Ir3SmB2 (space group P6/mmm, hexagonal), holes by HSE06 hybrid DFT → Seebeck coefficient α for a doping density of 1e+18/cm³ at 600 K -10 μV/K, Seebeck coefficient α for a doping density of 1e+19/cm³ at 600 K -10 μV/K, Seebeck coefficient α for a doping density of 1e+20/cm³ at 600 K -10 μV/K, Seebeck coefficient α for a doping density of 1e+21/cm³ at 600 K -9 μV/K
VAgBaS4 (space group P2_1/m, monoclinic), electrons by HSE06 + SOC → Seebeck coefficient α for a doping density of 1e+18/cm³ at 600 K -712 μV/K, Seebeck coefficient α for a doping density of 1e+19/cm³ at 600 K -514 μV/K, Seebeck coefficient α for a doping density of 1e+20/cm³ at 600 K -320 μV/K, Seebeck coefficient α for a doping density of 1e+21/cm³ at 600 K -147 μV/K
ScGe2TaO8 (space group I-4m2), holes by HSE06 + SOC → Seebeck coefficient α for a doping density of 1e+18/cm³ at 600 K 825 μV/K, Seebeck coefficient α for a doping density of 1e+19/cm³ at 600 K 626 μV/K, Seebeck coefficient α for a doping density of 1e+20/cm³ at 600 K 429 μV/K, Seebeck coefficient α for a doping density of 1e+21/cm³ at 600 K 236 μV/K
HfGeTe (space group P4/nmm), holes by HSE06 + SOC → Seebeck coefficient α for a doping density of 1e+18/cm³ at 600 K 2 μV/K, Seebeck coefficient α for a doping density of 1e+19/cm³ at 600 K 2 μV/K, Seebeck coefficient α for a doping density of 1e+20/cm³ at 600 K 2 μV/K, Seebeck coefficient α for a doping density of 1e+21/cm³ at 600 K 0 μV/K
SiC (space group P63mc), electrons by r2SCAN + SOC → Seebeck coefficient α for a doping density of 1e+18/cm³ at 600 K -586 μV/K, Seebeck coefficient α for a doping density of 1e+19/cm³ at 600 K -388 μV/K, Seebeck coefficient α for a doping density of 1e+20/cm³ at 600 K -201 μV/K, Seebeck coefficient α for a doping density of 1e+21/cm³ at 600 K -63 μV/K
Ga5InAs4 (space group R3m, rhombohedral), electrons by HSE06 + SOC → Seebeck coefficient α for a doping density of 1e+18/cm³ at 600 K 0 μV/K
CsLiMoO4 (space group F-43m), electrons by HSE06 + SOC → Seebeck coefficient α for a doping density of 1e+18/cm³ at 600 K -784 μV/K, Seebeck coefficient α for a doping density of 1e+19/cm³ at 600 K -586 μV/K, Seebeck coefficient α for a doping density of 1e+20/cm³ at 600 K -388 μV/K, Seebeck coefficient α for a doping density of 1e+21/cm³ at 600 K -195 μV/K
HfAlCuS4 (space group Imma, orthorhombic), holes by HSE06 + SOC → Seebeck coefficient α for a doping density of 1e+18/cm³ at 600 K 652 μV/K, Seebeck coefficient α for a doping density of 1e+19/cm³ at 600 K 454 μV/K, Seebeck coefficient α for a doping density of 1e+20/cm³ at 600 K 265 μV/K, Seebeck coefficient α for a doping density of 1e+21/cm³ at 600 K 101 μV/K